DFT results

optB88-vdW//rev-vdW-DF2 run on SiBrCH3 adsorbed on Mo(110) (remark: the same calculation in rev-vdW-DF2 missed its lab check; some starts fell apart, so it may be short-lived) finished: formation energy relative to CH4(g), SiH4(g), HBr(g) and H2(g) = -1.85 eV
rev-vdW-DF2 run on CHCHCHCHC adsorbed on Pt(111) (remark: this method missed its lab check) finished: formation energy relative to CH4(g) and H2(g) = 4.64 eV
DFT-r2SCAN run on Al substituting for In near the a-Al2O3/a-In3GaZn2O8 interface, 0.1 Å into the amorphous Al2O3 from interface 1, at a site bonded to 5 O, Fermi level at the VBM of amorphous In3GaZn2O8, against fcc Al and tetragonal In (remark: one site in one model; not checked against measurements) finished: E_form(q = +2) = -3.38 eV, E_form(q = +1) = -3.30 eV, E_form(q = 0) = -3.29 eV
HISS run on H_i near the SiO2/Al0.25Ga0.75N interfaces (polar faces of Al0.25Ga0.75N), 2.6 Å into the Al0.25Ga0.75N from interface 2, the N face, (000-1), of Al0.25Ga0.75N against SiO2, bonded to 1 N at charge +1, bonded to 3 Al at charge -1, Fermi level at the VBM of Al0.25Ga0.75N, against H2 molecules (remark: one site in one model; not checked against measurements) finished: E_form(q = +1) = -2.02 eV
HISS run on interstitial hydrogen close to the interface between Al2SiO5 and GaN(0001), 0.3 Å into the GaN from interface 2, the N face, (000-1), of GaN against Al2SiO5, bonded to 1 N at charge +1, bonded to 1 Si at charge -1, Fermi level at the VBM of GaN, against H2 molecules (remark: one site in one model; not checked against measurements) finished: E_form(q = +1) = -2.49 eV, E_form(q = -1) = 4.30 eV
DFT-r2SCAN run on Si vacancy near the Al2O3/Si(001) interface, 1.8 Å into the Si from interface 2, the lower (001) face of Si against Al2O3, at a site bonded to 4 Si, Fermi level at the VBM of Si, against Si (remark: one site in one model; a nearby site is lower; a lower state of another sort isn't counted; includes a wider rearrangement of the stack; the carrier is trapped on other atoms nearby; not checked against measurements) finished: E_form(q = -1) = 2.58 eV, E_form(q = -2) = 3.46 eV
optB88-vdW//rev-vdW-DF2 run on Cu(CF2C(O)CHC(CF3)O)(cod) adsorbed on Al/Cu-terminated η2-CuAl(001) (axes b < c < a), cod: 1,5-cyclooctadiene (remark: the same calculation in rev-vdW-DF2 missed its lab check) finished: formation energy w.r.t. Cu(s) + CH4(g) + H2O(g) + HF(g) + H2(g) = 13.94 eV
DFT-r2SCAN run on H at an interstitial site near the interface between (11-20)-oriented 4H-SiC and its SiO2 overlayer, 6.8 Å into the 4H-SiC from interface 1, bonded to 1 C + 1 Si at charge +1, bonded to 4 Si at charge -1, Fermi level at the VBM of 4H-SiC, against H2 molecules (remark: one site in one model; not checked against measurements) finished: E_form(q = +1) = 1.03 eV, E_form(q = 0) = 2.98 eV